First-principles data

According to r2SCAN, Ag3Zn5 (space group Cmmm) has a shear modulus of 22.2 GPa, a Young's modulus of 62.1 GPa, a Poisson ratio of 0.40, a density of 8.89 g/cm³, a hydrostatic bulk modulus of 104 GPa and a universal anisotropy index of 16.